Computed values

cubic antiperovskite La3AlN, (1 1 1) surface, top layer La3Al, then N / r2SCAN+rVV10 / work function Φ: 3.1 eV
CoPd7 (space group I4/mmm), (0 0 1) surface, top layer 2 Pd, then CoPd / r2SCAN / work function Φ: 4.9 eV
CaNbO3 (space group R3c), (0001) surface, top layer Nb, then 3 O / r2SCAN / work function Φ: 3.9 eV
MnIr2Te6 (space group C2/m), (010) surface, ending in MnIr2Te6 over MnIr2Te6 / r2SCAN / work function Φ: 4.9 eV
Mg6In5Sn (space group Immm), (011) surface, ending in half a plane of Mg over In, Mg, In, Mg, In, Mg, In, Mg and In / r2SCAN / work function Φ: 3.8 eV
NaCl-type SnAs, (1 1 0) surface, top layer a half-occupied layer of SnAs, then SnAs / r2SCAN / work function Φ: 4.4 eV
YMg11Pd (space group C2/m), (0 1 0) surface, top layer a half-occupied layer of Mg, then 2 Mg and 2 Mg / r2SCAN / work function Φ: 3.4 eV
Zr5Pd9P7 (space group Amm2), (0 1 1) surface, top layer Pd, then P and Pd / r2SCAN / work function Φ: 4.7 eV
Cd2Sn2SbAs3 (space group C2), (0 0 1) surface, top layer Sb, then Cd / r2SCAN+rVV10 / work function Φ: 4.2 eV
Ta5Ge3 (space group I4/mcm), (110) surface, ending in half a plane of Ge over 2 Ta / r2SCAN / work function Φ: 4.6 eV
Y2Ti3Si4 (space group P21/c), (0 1 0) surface, top layer a half-occupied layer of Ti, then Si / r2SCAN / work function Φ: 3.9 eV
Bi2FeO6 (space group P42/mnm), (1 0 1) surface, top layer O, then BiO and BiO / r2SCAN / work function Φ: 5.7 eV
BaRh2B2 (space group I4/mmm), (1 0 1) surface, top layer B, then Rh / r2SCAN / work function Φ: 3.9 eV
Y5Ge3 (space group P63/mcm), (10-11) surface, top layer Ge, then Y / r2SCAN / work function Φ: 3.2 eV
Cu2CdGeTeSe3 (space group Cm), (1 1 0) surface, top layer a half-occupied layer of Te, then Cd / r2SCAN+rVV10 / work function Φ: 4.6 eV
VW2Mo5 (space group I4/mmm), (1 0 0) surface, top layer 4 Mo, then VW2Mo / r2SCAN / work function Φ: 4.0 eV
Mg3MnNi2 (space group Fd-3m), (1 1 0) surface, top layer a half-occupied layer of Ni, then 2 Mg / r2SCAN / work function Φ: 3.8 eV
ZrAu3 (space group Pmmn), (0 1 0) surface, top layer a half-occupied layer of ZrAu, then 2 Au / r2SCAN / work function Φ: 3.9 eV
YbIrIn5 (space group P4/mmm), (100) surface, ending in YbIrIn2 over 3 In / r2SCAN / work function Φ: 4.0 eV
ScMgAu2Zn2 (space group P-3m1), (10-10) surface, top layer AuZn, then ScMg / r2SCAN / work function Φ: 4.4 eV
Ti2VPd (space group P4/mmm), (100) surface, ending in 2 Ti over VPd / r2SCAN / work function Φ: 3.6 eV
CaMg4Au (space group Pmma), (1 0 0) surface, top layer Mg, then Mg and Mg / r2SCAN / work function Φ: 3.6 eV
Dy2NiSn6 (space group Cmmm), (110) surface, ending in Sn over Dy / r2SCAN / work function Φ: 4.1 eV
AuRuTe4 (space group P2/m), (1 0 0) surface, top layer Te, then Te and AuRu / r2SCAN+rVV10 / work function Φ: 5.2 eV